First-principles data

ZrHf$_3$S$_4$Se$_4$ in P2/m, neutral vacant Hf site (site 2 of 3), 24-atom supercell, elemental reference states by HSE06+D3(BJ) (remark: doubtful: it includes the strain energy of another functional's geometry) => energy of formation 7.48 eV
La6AgIn5 in Cmmm, (010) surface, 8.2 Å film by PBEsol => calculated band gap 0.00 eV
YGe (yttrium germanide) in C2/c, neutral C interstitial, periodic cell with 32 atoms by PBEsol => density of states within about 0.4 eV of the Fermi energy 0.550 states/eV per atom
Y$_3$C (yttrium carbide) in Immm, Zr incorporated on the Y sublattice (site 1 of 2), 1 of 27 replaced by SevenNet-0 (machine-learned potential) => ΔE$_{sub}$ 0.10 eV
Pt$_3$Ni$_5$ intermetallic in P4/mmm by PBEsol => incompressibility 245 GPa
LiO$_2$Cl in P4$_2$/ncm, 2D sheet, 3 ML by HSE12s => EA 1.14 eV
BaSr$_2$Cd$_6$N$_6$ (barium strontium cadmium nitride) in P$\bar{3}$1m by HSE06 (remark: doubtful: it includes the strain energy of another functional's geometry) => mixing energy relative to SrCd$_2$N$_2$ and BaCd$_2$N$_2$ in the P$\bar{3}$m1 structure 8.031 meV atom⁻¹
GaCuCl$_2$I$_2$ in P1, Te incorporated on the Cl sublattice (site 1 of 2), 1 of 12 replaced by HSE06 => ΔE$_{sub}$ 2.03 eV